Simulation summary

Crystal; Symmetry; System; Theory; Remark; Result
Zr₄Ta₂C₅; C2/m; neutral C vacancy (V(C)), 4h position, fractional coordinates 0, 0.16, 0.5, under carbon-rich conditions; r2SCAN; -; "unrelaxed formation energy E_f 2.39 eV; ΔM_net 0.0 μ_B"
NiRh₂S₄; Fd3̄m; neutral S vacancy (V(S)), at the S-rich extreme; r2SCAN; -; "unrelaxed formation energy E_f 2.74 eV; ΔM_net 0.9 μ_B"
In₂TeS₂; I4₁md; neutral In vacancy (V(In)), at the In-rich extreme; r2SCAN+rVV10; -; "unrelaxed formation energy E_f 5.25 eV; ΔM_net 1 μ_B"
Mg₂Ir₃Sb; P3̄m1; neutral Mg vacancy (V(Mg)), at the Mg-rich extreme; r2SCAN; -; "unrelaxed formation energy E_f 2.03 eV; ΔM_net 0.0 μ_B"
ZrSiO4; I41/amd; neutral Zr vacancy, Zr-rich; r2SCAN; -; "unrelaxed formation energy E_f 20.99 eV; ΔM_net 2 μ_B"
alpha-Al₄SiC₄; -; neutral Al vacancy (V(Al)), 2b site (1/3, 2/3, 0.3), Al-rich conditions; r2SCAN; -; "unrelaxed formation energy E_f 5.87 eV; ΔM_net 1.2 μ_B"
Sc₃Cu₂Al; P4/mmm; neutral Cu vacancy (V(Cu)), at the Cu-rich extreme; r2SCAN; -; "unrelaxed formation energy E_f 1.23 eV; ΔM_net 0.0 μ_B"
Hf₂GaC; P6₃/mmc; neutral Hf vacancy (V(Hf)), at the Hf-rich extreme; r2SCAN; -; unrelaxed formation energy E_f 6.13 eV
ThIrAl; P-62m; neutral Ir vacancy, site 2d at 1/3 2/3 0.5, Ir-rich; r2SCAN; -; "unrelaxed formation energy E_f 2.90 eV; ΔM_net 0.0 μ_B"
Mg₃Ni₂₀B₆; Fm3̄m; neutral B vacancy (V(B)), at the B-rich extreme; r2SCAN; -; unrelaxed formation energy E_f 2.64 eV
Fe3Ge; Fm-3m; neutral Fe vacancy, site 8c at 0.25 0.25 0.25, Fe-rich; r2SCAN; -; "unrelaxed formation energy E_f 0.64 eV; ΔM_net -0.7 μ_B"
SrCuSeF; P4/nmm; neutral Cu vacancy (V(Cu)), at the Cu-rich extreme; r2SCAN; -; unrelaxed formation energy E_f 0.13 eV
YFe₄Ge₂; P4₂/mnm; neutral Y vacancy (V(Y)), at the Y-rich extreme; r2SCAN; -; "unrelaxed formation energy E_f 4.24 eV; ΔM_net 1.2 μ_B"
Gd2S3-type Sc₂O₃; -; neutral O vacancy (V(O)), Wyckoff 4c, x = 0.36, y = 0.25, z = 0.56, oxygen-rich; r2SCAN; -; "unrelaxed formation energy E_f 6.63 eV; ΔM_net 0.0 μ_B"
zinc blende CdTe; F4̄3m; neutral Cd vacancy (V(Cd)), at the Cd-rich extreme; r2SCAN+rVV10; -; "unrelaxed formation energy E_f 3.18 eV; ΔM_net 0.0 μ_B"
Gd₆MoO₁₂; R3̄; neutral Gd vacancy (V(Gd)), at the Gd-rich extreme; r2SCAN; -; "unrelaxed formation energy E_f 14.79 eV; ΔM_net 6 μ_B"
cubic BAs; F-43m; neutral B vacancy, B-rich; r2SCAN; -; "unrelaxed formation energy E_f 2.87 eV; ΔM_net 1.2 μ_B"
YAlGeO5; Pbam; neutral O vacancy, site 4h at 0.15 0.07 0.5, O-rich; r2SCAN; -; "unrelaxed formation energy E_f 5.81 eV; ΔM_net 0.0 μ_B"
LaNi₅Sn; P6₃/mmc; neutral Ni vacancy (V(Ni)), 2d position, fractional coordinates 1/3, 2/3, 0.75, nickel-rich environment; r2SCAN; -; "unrelaxed formation energy E_f 0.64 eV; ΔM_net 1.1 μ_B"
AgS₂O₆F₂; P2₁/c; neutral S vacancy (V(S)), in the sulfur-rich limit, 4e position at fractional coordinates 0.15, 0.22, 0.33; r2SCAN; -; "unrelaxed formation energy E_f 13.62 eV; ΔM_net 0.0 μ_B"
Mn₅ON₄; Immm; neutral N vacancy (V(N)), N-rich chemical potentials, position 4j, (x, y, z) = (0.5, 0, 0.3); r2SCAN; -; "unrelaxed formation energy E_f 1.02 eV; ΔM_net 0.2 μ_B"
Ni₂₁Zn₂B₂₀; I4/mmm; neutral Ni vacancy (V(Ni)), Ni-rich chemical potentials, position 8j, (x, y, z) = (0.24, 0.5, 0); r2SCAN; -; "unrelaxed formation energy E_f 1.01 eV; ΔM_net 0.0 μ_B"
La₃RhIn₅; P6̄2m; neutral La vacancy (V(La)), at the La-rich extreme; r2SCAN; -; "unrelaxed formation energy E_f 3.74 eV; ΔM_net 0.0 μ_B"
Cu₃AsSe₄; I4̄2m; neutral Se vacancy (V(Se)), at the Se-rich extreme; r2SCAN; -; "unrelaxed formation energy E_f 2.01 eV; ΔM_net 0.0 μ_B"
Ti₅C₄N; Immm; neutral C vacancy (V(C)), C-rich chemical potentials, position 4j, (x, y, z) = (0.5, 0, 0.1); r2SCAN; -; "unrelaxed formation energy E_f 1.54 eV; ΔM_net 0.0 μ_B"
monoclinic As₂Se₃; -; neutral As vacancy (V(As)), in the arsenic-rich limit, 4e position at fractional coordinates 0.11, 0.18, 0.49; r2SCAN+rVV10; ends as Se on As's site beside a vacancy of Se; "unrelaxed formation energy E_f 3.09 eV; ΔM_net 1 μ_B"
LiPr₂(CN₂)₂F₃; C2/c; neutral N vacancy (V(N)), 8f site at (0.14, 0.3, 0.04), N-rich conditions; r2SCAN; -; "unrelaxed formation energy E_f 4.04 eV; change in net magnetisation with 4f moments omitted 1 μ_B"
Al2SiO4F2; Pnma; neutral O vacancy, site 4c at 0.03 0.25 0.3, O-rich; r2SCAN; -; "unrelaxed formation energy E_f 7.20 eV; ΔM_net 0.0 μ_B"
rhombohedral MoS₂; -; neutral S vacancy (V(S)), 3a position, fractional coordinates 0, 0, 0.25, sulfur-rich environment; r2SCAN+rVV10; -; "unrelaxed formation energy E_f 3.25 eV; ΔM_net 0.0 μ_B"
cubic SrNbO₃; -; neutral O vacancy (V(O)), at the O-rich extreme; r2SCAN; -; unrelaxed formation energy E_f 6.60 eV
HfB₁₂; Fm3̄m; neutral B vacancy (V(B)), at the B-rich extreme; r2SCAN; -; unrelaxed formation energy E_f 3.58 eV
ZnMoTeO₆; P2₁2₁2; neutral O vacancy (V(O)), Wyckoff 4c, x = 0.22, y = 0.67, z = 0.11, oxygen-rich; r2SCAN+rVV10; -; "unrelaxed formation energy E_f 4.22 eV; ΔM_net 0.0 μ_B"